Calculated properties

Li6S2Se in I4/mmm
functional: DFT-r2SCAN
remark: doubtful: it includes the strain energy of another functional's geometry
formation energy: -1.5 eV per atom

Ta3Nb2V2N7 in P3m1, trigonal
functional: DFT (LDA)
remark: doubtful: it includes the strain energy of another functional's geometry
formation energy: -1.6 eV per atom

W5Ag in Cmmm, orthorhombic
functional: mBEEF
remark: doubtful: it includes the strain energy of another functional's geometry
formation energy: 0.5 eV per atom

Sc3Cu3SeS5 in P31m, trigonal
functional: DFT (LDA)
remark: doubtful: it includes the strain energy of another functional's geometry
formation energy: -1.4 eV per atom

FrRhF6 in R-3, rhombohedral
functional: DFT-HSE06
formation energy: -1.9 eV per atom

CsRb3Br4F4 in Amm2
functional: DFT-r2SCAN
formation energy: -2.0 eV per atom

Sr2CuGa in R3m, rhombohedral
functional: WC
remark: doubtful: it includes the strain energy of another functional's geometry
formation energy: -0.2 eV per atom

Co5Pd in P-3m1
functional: DFT (LDA)
remark: doubtful: it includes the strain energy of another functional's geometry
formation energy: 0.1 eV per atom

LaPtGa2Al in Imm2, orthorhombic
functional: rev-vdW-DF2
remark: doubtful: it includes the strain energy of another functional's geometry
formation energy: -0.9 eV per atom

NbPtCu2Ni2 in Imm2, orthorhombic
functional: DFT-r2SCAN
formation energy: -0.3 eV per atom

NbW3Mo8 in Cmmm, orthorhombic
functional: vdW-DF
remark: doubtful: it includes the strain energy of another functional's geometry
formation energy: 0.0 eV per atom

BaMnFeAs2 in I-4m2, tetragonal
functional: DFT-r2SCAN
formation energy: -0.7 eV per atom

InGaTe3 in P21/c, monoclinic
functional: DFT-HSE06
formation energy: -0.4 eV per atom

Sc6Zn6Sn2Si in C2/m, monoclinic
functional: vdW-DF2
remark: doubtful: it includes the strain energy of another functional's geometry
formation energy: -0.3 eV per atom

ScZr2Co in Pnma, orthorhombic
functional: DFT-r2SCAN
formation energy: -0.1 eV per atom

SnPt2STe5 in Cm, monoclinic
functional: r2SCAN+SOC
remark: doubtful: it includes the strain energy of another functional's geometry
formation energy: -0.3 eV per atom